{"compound": "YbAu₂Si₂", "space_group": "#139", "system": "(100) surface, 10.6 Å film", "method": "r²SCAN", "remark": "doubtful", "density of states within about 0.2 eV of the Fermi level [states/eV per atom]": 1.382}
{"compound": "ordered Sn₀.₅Ge₀.₂Si₀.₃", "space_group": "#44", "system": "neutral Ge monovacancy (site 1 of 2), 30-atom cell, from the pure elements", "method": "r2SCAN+D3(BJ)-ATM", "remark": "doubtful: it includes the strain energy of another functional's geometry", "defect formation energy [eV]": 0.73}
{"compound": "ordered Sn₀.₂₅Ge₀.₇₅Te", "space_group": "#6", "system": "neutral Te on the Ge site (site 2 of 3), 32-atom cell, from the pure elements", "method": "DFT-LDA", "remark": "doubtful: it includes the strain energy of another functional's geometry", "defect formation energy [eV]": 0.81}
{"compound": "ordered ReS₀.₅Se₀.₅Te", "system": "Po replacing S in a sheet, 1 in 6", "method": "HSE", "remark": "doubtful: the cell isn't fully relaxed", "electron affinity [eV]": 3.75}